Computed values

Ba1 O14 Sr5 Ti4 (space group Cmmm) by evGW0@PBEsol => calculated band gap 4.28 eV
Ag1 La1 Se1 Te1(112̄0) surface (space group R3̄m), 7.1 Å thick by DFT (LDA) => calculated band gap 1.27 eV
Hf2Rh2In (space group P4/mbm) by HSEsol => calculated band gap 0.00 eV
H4 I1 P1 (space group P4/nmm), free-standing 2D crystal, 2-layer by vdW-DF-C09 => calculated band gap 3.49 eV
Fe3N2 (space group Pnma), (001) surface, 22.0 Å film by MGGAC => calculated band gap 0.00 eV
Ag3 Rb1 Se2 (space group P3̄m1) by DD-RSH-CAM => calculated band gap 3.50 eV
CrRh5 (space group P-62m), (10-10) surface, 8.0 Å film by DFT-HSE06 => calculated band gap 0.00 eV
Ba3 Cu1 Ir2 Rh3 Sn6 (space group F222) by SG4 => calculated band gap 0.00 eV
Co3 Ta1 (space group I4/mmm) by DFT-HSE06 => calculated band gap 0.00 eV
B1 Pt4 (space group R3̄m) by DFT-r2SCAN => calculated band gap 0.00 eV
Ge1 Ni1 V1(010) surface (space group P2₁/m), 4.0 Å thick by HSEsol+SOC => calculated band gap 0.00 eV
H6 K2 Mn1 (space group Fm3̄m) by DFT (LDA) => calculated band gap 1.92 eV
Au5 Ca1 Ge2 (space group Immm) by DFT-PBEsol => calculated band gap 0.00 eV
Cu1 Sc2 Y1(110) surface (space group Cmcm), 8.5 Å thick by DFT-r2SCAN => calculated band gap 0.00 eV
Ge3 Mo4 V1(101) surface (space group I4/mcm), 10.9 Å thick by DFT-HSE06 => calculated band gap 0.00 eV
Nb6Cu7 (space group R-3m), (10-11) surface, 4.2 Å film by DFT-r2SCAN => calculated band gap 0.00 eV
dinickel silicide(100) surface (space group P4/nmm), 8.5 Å thick by DFT (LDA) => calculated band gap 0.00 eV; vs lab value: bulk Ni2Si (Pnma): band gap 0 eV (metallic, no gap)
AuAg4Al (space group Cmmm), (010) surface, 12.5 Å film by MS0 => calculated band gap 0.00 eV
Nb1 Ti1(100) surface (space group P4/nmm), 13.0 Å thick by DFT-PBEsol => calculated band gap 0.00 eV
Ag4 Al3 In1 Se8 (space group C2) by DFT-PBEsol => calculated band gap 0.71 eV
Ti1 V2, thin (101̄0)-oriented layer, ~13 Å thick, outermost V replaced by Zn by DFT-HSE06 => calculated band gap 0.00 eV
Al2 Cu2 Fe1 In2 (space group F222) by vdW-DF-cx => calculated band gap 0.00 eV
CoNi2Cu (space group P4/mmm) by DFT-HSE06 => calculated band gap 0.00 eV
As6 N1 P1 Sn4 Zn4 (space group P1) by HLE16 => calculated band gap 0.00 eV
Cu1 In2 Ni2 (space group P3̄m1) by DFT-PBEsol => calculated band gap 0.00 eV
Mo1 Nb1 Pd4(110) surface (space group Pmmm), 4.5 Å thick by DFT-r2SCAN => calculated band gap 0.00 eV
Cl6 In1 Ni1 Rb1(112̄0) surface (space group P312), 6.3 Å thick by PBEsol+DMFT => calculated band gap 3.54 eV
tripotassium orthovanadate(100) surface (space group I4̄2m), 5.6 Å thick by DFT-r2SCAN => calculated band gap 3.45 eV
In3Bi2SbS6 (space group Cm) by vdW-DF2 => calculated band gap 0.91 eV
Mg2Au3Ag3 (space group Immm), (010) surface, 9.6 Å film by DFT-HSE06 => calculated band gap 0.00 eV
La2Zn6Ge3 (space group P-62m) by HSEsol => calculated band gap 0.00 eV
Ag1 Au1 Sc1 (space group P4/nmm) by optB88-vdW => calculated band gap 0.00 eV